Computed values

formula	space group	case	theory	remark	result
an isolated pair of neutral H and Pt atoms	-	lowest electronic state found, spin-unrestricted	scalar-relativistic r2SCAN	-	⟨S²⟩ at 0.07 Å 0.75; ⟨S²⟩ at 0.1 Å 0.75; ⟨S²⟩ at 0.125 Å 0.75; ⟨S²⟩ at 0.15 Å 0.75; ⟨S²⟩ at 0.2 Å 0.75; ⟨S²⟩ at 0.25 Å 0.75
4H-silicon carbide	P6₃mc, hexagonal	Mn dopant on a Si site (Mn_Si), 4H polytype, charge +1, spin 1, on the hexagonal site of Si, about C3v symmetry, nucleus: C with 4 Si at 1.88 to 1.89 Å, 4.74 Å from the atom with the most spin, mean of 6 alike	DD-PBE0 on HSE06 geometries	may be spin-contaminated	carbon-13 contact hyperfine coupling -0.05 MHz; ¹³C anisotropic hyperfine parameter b (A∥ = a + 2b) -0.41 MHz; site spin magnetisation (Voronoi-cell integration) -0.011 electrons